DFT results

With DFT-HSE06, we obtain for V5MoSi2 [P-4m2] a computed bandgap of 0.00 eV. With DFT-HSE06, we obtain for tetragonal NbRuSi [P4/nmm] a computed bandgap of 0.00 eV. Measurements on NbRuSi (TiFeSi type, oI36, Ima2) find a band gap of 0 eV (a metal, no gap). With DD-RSH-CAM, we obtain for monoclinic SrAsH [P2₁/m] (biaxial ε∥ = +0.8%, (010) plane) a computed bandgap of 1.45 eV. Calculations on triclinic Rb₂Na₂ZrS₃Se [P1] (fixed Cs₂Na₂ZrS₃Se cell) with DFT (LDA) yield a computed bandgap of 2.46 eV. With DFT-HSE06, we obtain for CsCaAs [P4/nmm] a computed bandgap of 2.18 eV. With TPSSh, we obtain for cubic HfNb₂O₇ [Pa3̄] (at 4 GPa) a computed bandgap of 5.01 eV. Calculations on cubic Laves phase NbCr₂ with HISS+SOC yield a computed bandgap of 0.00 eV. Calculations on monoclinic ordered BeSnP₁.₅As₀.₅ [C2] (biaxial ε∥ = +1.2%, (001) plane) with DFT-r2SCAN yield a computed bandgap of 1.03 eV. Calculations on trigonal Hf₃Se₅Te [P3m1] with HSE06+D3(BJ) yield a computed bandgap of 0.00 eV. Calculations on rhombohedral Ca₄ZnSe₅ [R3̄m] with PBE0 yield a computed bandgap of 3.59 eV. With DFT (LDA), we obtain for monoclinic ordered ZnS₀.₆Te₀.₄ [C2] (-1.5% [010] uniaxial strain) a computed bandgap of 1.25 eV. Calculations on orthorhombic barium disilicide (-2% [010] uniaxial strain) with SCAN yield a computed bandgap of 1.09 eV. When unstrained BaSi2 (orthorhombic BaSi2 type, Pnma) is measured, the band gap is 1.3 eV (300 K, indirect). With r2SCAN+rVV10, we obtain for Zn3Ag [P-6m2] a computed bandgap of 0.00 eV. Measurements on Ag0.25Zn0.75 (alloy, P63/mmc) find a band gap of 0 eV (a metal, no gap). With DFT-HSE06, we obtain for FeB-type titanium monosilicide [Pnma] (biaxial ε∥ = -0.5%, (001) plane) a computed bandgap of 0.00 eV. In the lab, unstrained TiSi (Pnma) shows a band gap of 0 eV (metallic, no gap). With DSH, we obtain for rhombohedral HfSi₅C₆ [R3] a computed bandgap of 2.38 eV. Calculations on orthorhombic ordered Sn₀.₅Ge₀.₅O₂ [Cmmm] (biaxial ε∥ = +3%, (001) plane) with B1WC yield a computed bandgap of 2.30 eV. Calculations on rhombohedral KAg₂Cu₃P₂ [R3̄m] with DFT-HSE06 yield a computed bandgap of 0.00 eV. With mTASK, we obtain for triclinic Te₂O₂I₇F [P1] a computed bandgap of 1.90 eV. With DFT-HSE06, we obtain for tetragonal Pd₅Sn₇ [I4mm] (-1.5% [100] uniaxial strain) a computed bandgap of 0.00 eV. With DFT-HSE06, we obtain for orthorhombic molybdenum trisulfide (MoS₃) [Imma] (biaxial ε∥ = -2%, (001) plane) a computed bandgap of 0.00 eV. Calculations on tetragonal Cs₂NiF₅ [P4/mmm] with sX-LDA yield a computed bandgap of 3.43 eV. Calculations on orthorhombic LaRu₂Ge₂N [Fmmm] with DFT-PBEsol yield a computed bandgap of 0.00 eV. With DFT-HSE06, we obtain for orthorhombic InGa₅PAs₅ [Pmm2] a computed bandgap of 1.23 eV. With DFT-HSE06, we obtain for monoclinic ScAgSSe [Cm] (biaxial ε∥ = -1%, (010) plane) a computed bandgap of 1.64 eV. With mTASK, we obtain for tetragonal Sb₃O₄Br [P4/mmm] a computed bandgap of 1.72 eV. Calculations on Na2TiF6 [P-31m] with DSH yield a computed bandgap of 11.49 eV. Calculations on rhombohedral ordered Sn₀.₂Si₀.₃Ge₀.₅ [R3m] with DFT-PBEsol yield a computed bandgap of 0.00 eV. Calculations on CoNi5 [P-62m] with PBEsol+DMFT yield a computed bandgap of 0.00 eV. With PBE0, we obtain for orthorhombic ordered In₀.₈Ga₀.₂As₀.₂Sb₀.₈ [Imm2] (at 3 GPa) a computed bandgap of 1.05 eV. Calculations on trigonal zirconium molybdate (ZrMo₂O₈) [P3̄m1] with HSE06+D3(BJ) yield a computed bandgap of 4.74 eV. Calculations on orthorhombic ordered Ga₀.₂₅Al₀.₇₅P₀.₇₅Sb₀.₂₅ [Amm2] with r2SCAN+D3(BJ) yield a computed bandgap of 0.75 eV. Calculations on tetragonal LaAuIn₅ [P4/mmm] with SCAN yield a computed bandgap of 0.00 eV.